DFT results

Compound  Symmetry  Theory  Electronic density of states near the Fermi level (within about 0.2 eV) [states/eV per atom]
Ti4PtAg  Cmmm  r²SCAN+rVV10  0.744